DFT results

| compound | space group | system | functional | remark | mean electron effective mass [m_e] |
|---|---|---|---|---|---|
| Cd2Si2SbPAs2 | C2 | - | TASK | - | 0.17 |
| ordered AlP0.4Sb0.6 | R3m, no. 160 | - | rMS-RPBEl | - | 0.19 |
| BiSeBr (bismuth selenide bromide) | P3m1, no. 156 | - | sX-LDA | - | 0.32 |
| BeCd3SeTe3 | Cm | - | SG4 | - | 0.11 |
| ordered ZrS0.5Se1.5 | Pmn2_1, no. 31 | - | r2SCAN+D3(BJ) | - | 0.64 |
| ordered AtBr2.5Cl0.5 | Cm, no. 8 | - | HSE06+D3(BJ) | doubtful: it relaxed to a cell whose proportions differ from the given one's by over 8% | 0.67 |
| FrRbK2Br3Cl | Pm, no. 6 | - | DFT-PBEsol | - | 0.37 |
| cesium rubidium telluride (CsRbTe3) | Cmc2_1, no. 36 | - | DFT-PBEsol | - | 0.57 |
| CsTiSeS2 | P-1, no. 2 | - | GAM | - | 1.44 |
| K-Cu-Bi compound K5CuBi2 | R-3m, no. 166 | - | DFT-PBEsol | - | 0.13 |
| francium manganese bromide (FrMnBr3) | P6_3/mmc, no. 194 | - | DFT-r2SCAN | not the ground state | 1.51 |
| HgIn4P4S | R3m, no. 160 | - | DFT (LDA) | doubtful: the gap is so narrow that the bands may be inverted | 0.03 |
| HfP2O6F2 | P-3m1, no. 164 | - | MGGAC | doubtful | 1.05 |
| ordered MgS0.2Se0.8 | Immm, no. 71 | - | DFT-PBEsol | doubtful | 0.29 |
| ordered In0.5Ga0.5S | P6_3mc, no. 186 | - | r2SCAN+D3(BJ) | - | 0.20 |
| barium zinc selenide (BaZnSe2) | Pnma, no. 62 | - | DFT-r2SCAN | - | 0.47 |
| cesium calcium selenide (Cs2CaSe2) | Ibam, no. 72 | - | r2SCAN+SOC | - | 0.33 |
| ordered BiSeI0.75Cl0.25 | Pm, no. 6 | - | DFT-r2SCAN | - | 0.38 |
| cubic perovskite cesium cadmium tribromide | - | - | DFT-r2SCAN | - | 0.19 |
| ZrS2Br2 | P-1, no. 2 | nanosheet, 2 monolayers | r2SCAN+D3(BJ)-ATM | - | 3.27 |
| ordered AlP0.25As0.5Sb0.25 | I-4, no. 82 | - | DFT-HSE06 | - | 0.28 |
| Rb2GeClIBr2 | Immm | - | optB88-vdW | - | 0.13 |
| KSnH | Ama2 | - | sX-LDA | - | 0.43 |
| LaAgOSe | P4/nmm, no. 129 | - | DFT-PBEsol | - | 0.24 |